[HSEsol] ZnSc2O4 spinel: calculated energy gap = 4.88 eV
[r2SCANh] cubic In26IrN27 (space group F-43m, #216): calculated energy gap = 0.29 eV
[HSE06] orthorhombic BaGaF5 (space group P2_12_12_1, #19): calculated energy gap = 8.54 eV
[DD-r2SCANH with spin-orbit coupling] elpasolite Cs2NaYBr6 (space group Fm-3m, #225): calculated energy gap = 7.03 eV
[HSE06] monoclinic Ti7NbS24 (space group Cm, #8): calculated energy gap = 0.42 eV
[HSE06] rhombohedral Sc4ZrN4 (space group R-3m, #166): calculated energy gap = 0.00 eV
[HSE06] dolomite-type BaSn(BO3)2: calculated energy gap = 5.71 eV
[HSE06] triclinic Ag2CdGeTeSe3 (space group P1, #1): calculated energy gap = 1.19 eV
[DD-r2SCANH with spin-orbit coupling] hexagonal InTa7O19 (space group P-6c2, #188): calculated energy gap = 4.18 eV
[r2SCAN] monoclinic Ba8SnW16O51(TeO3)7 (space group Cm, #8): calculated energy gap = 3.06 eV
[an optimally tuned hybrid with spin-orbit coupling] CaAsS3 (space group P21/c): calculated energy gap = 3.63 eV
[r2SCAN] InGa3As4 (space group P-43m): calculated energy gap = 0.56 eV; vs experiment: In0.25Ga0.75As (alloy, F-43m): band gap = 1.18 eV (film, strained on GaAs, optical measurement)
[DD-RSH-CAM with spin-orbit coupling] cubic zinc(II) selenide: calculated energy gap = 2.98 eV; vs experiment: band gap = 2.7 eV (zincblende, 298 K)
[HSE06] monoclinic silicon monotelluride (space group C2/m, #12): calculated energy gap = 0.00 eV; vs experiment: SiTe (amorphous): optical gap = 1.24 eV (mobility edge to mobility edge transition, pump-probe reflectivity)
[HSE06] CuIn3Se5 (space group P1): calculated energy gap = 1.24 eV; vs experiment: CuIn3Se5 (phase not stated): band gap = 1.21 eV (ordered vacancy compound, depends on preparation)
[HSE06] trigonal CaMg2Bi2 (space group P-3m1, #164): calculated energy gap = 1.07 eV
[HSE06] monoclinic NaSnO(AsO4) (space group C2/c, #15): calculated energy gap = 4.18 eV
[HSE06] tetragonal CoNbO4 (space group I4_1md, #109): calculated energy gap = 3.28 eV
[HSE06] cubic CaHo2O4 (space group Fd-3m, #227) (remark: 4f levels left out): calculated energy gap = 5.64 eV
[HSE06] Tl2ZnF4 (space group I4/mmm): calculated energy gap = 4.71 eV
[GW (G0W0 from r2SCAN)] Ge8Se7S (space group P-1), start: r²SCAN: calculated energy gap = 1.60 eV
[DD-r2SCANH with spin-orbit coupling] YTa3O9 (space group P21/m): calculated energy gap = 5.58 eV
[r2SCAN0] BaSr(O2)2 (space group P1), no spin: calculated energy gap = 6.06 eV
[GW (G0W0 from HSE06)] trigonal MgCd4O5 (space group P3m1, #156), start: HSE06: calculated energy gap = 1.67 eV